Simulation summary

solid FeMn2(CO)14, molecular crystal, space group C2/m, 2 formula units per primitive cell by rev-vdW-DF2 -> shortest intermolecular Mn-O contact 3.81 Å
a-InGaZnO₄ (low density, 4.75 g/cc), O atom (neighbours In at 2.08 Å (which has 4 O), In at 2.09 Å (5 O), In at 2.13 Å (3 O); 2.43 Å from the defect) at an O vacancy (charge 0; the missing O was bonded to 2 In and 1 Ga; nearest metals In at 1.5 Å, Ga at 1.7 Å, Zn at 2.5 Å, In at 2.7 Å and Ga at 3.0 Å) by r2SCAN with half a core hole (remark: such values missed their lab check; a learned potential made the glass; includes a lasting rearrangement of the glass) -> shift of the onset of the O K-edge absorption (relative to the same atom without the defect) -0.13 eV, shift of the centroid of the O K-edge absorption (relative to the same atom without the defect) -0.29 eV
CH₃O adsorbed on Ir(211) precovered with hexafluoroacetylacetonate at 1.6 per nm², 1.82 nm² cell, hfac: hexafluoroacetylacetonate by rev-vdW-DF2 (remark: this method missed its lab check on clean surfaces; the clean surface's cell may differ in width) -> change in adsorption energy from the clean surface (positive if weaker) -0.21 eV
diffusion of the B interstitial or interstitialcy along the Σ3 (111)[1-10] symmetric tilt grain boundary in diamond-cubic Si, net charge 0 e by HSE (remark: not checked against measurements; a filled level lies in the conduction band, so the defect's own charge may not be the cell's) -> migration barrier (along [1-10]) 0.59 eV, migration barrier (along [11-2]) 0.59 eV, migration barrier in the easiest direction minus the bulk's 0.28 eV, migration barrier in the easiest direction minus the bulk's, plus the segregation energy -0.05 eV